{"compound": "GaB₄N₃As₂", "space_group": "R3m", "system": "on the lattice of GaB4N3P2", "method": "PBE", "D(E) averaged from about 0.2 eV below to about 0.2 eV above EF [states/eV per atom]": 0.061}
{"compound": "Ti", "space_group": "Fm-3m", "system": "+1.5% biaxial strain in the (110) plane", "method": "PBEsol", "D(E) averaged from about 0.2 eV below to about 0.2 eV above EF [states/eV per atom]": 1.674, "⟨vF⟩ [10⁵ m/s]": 3.498, "strain-induced change in total energy [meV/atom]": 3.309, "mean in-plane normal stress in the tension-positive convention [GPa]": 2.713}
{"compound": "MnTe", "space_group": "P6₃/mmc", "system": "+2% biaxial strain in the (11-20) plane", "method": "PBEsol", "remark": "doubtful", "D(E) averaged from about 0.2 eV below to about 0.2 eV above EF [states/eV per atom]": 0.330}
{"compound": "FeAl", "space_group": "Pm3̄m", "measured": "Young's modulus 260 GPa", "method": "PBEsol", "D(E) averaged from about 0.2 eV below to about 0.2 eV above EF [states/eV per atom]": 1.079, "⟨vF⟩ [10⁵ m/s]": 3.180, "spin polarization near the Fermi level [%]": -73.54, "G_VRH [GPa]": 107.8, "VRH Young's modulus [GPa]": 272.3, "elastic modulus C11 [GPa]": 276.4}